{"formula": "F-43m GaAs containing 8.1×10²⁰ cm⁻³ of Si_As defects (3.7% of As sites)", "case": "periodic neutral impurities, r2SCAN lattice of the undoped host", "xc": "r2SCAN", "remark": "not checked against measurements", "theoretical lattice-strain component of ΔEg upon doping [eV]": 0.010}
{"formula": "Si (Fd-3m) with Sn on 1.85% of the Si sites (9.2×10²⁰ cm⁻³)", "case": "periodic array of neutral dopants, at the undoped r2SCAN lattice", "xc": "r2SCAN", "remark": "not checked against measurements", "theoretical lattice-strain component of ΔEg upon doping [eV]": 0.019}